{"formula": "Sr3Nb2CS4", "sg": "C2/c, No. 15", "xc": "r2SCAN+rVV10", "theoretical bandgap [eV]": 0.0}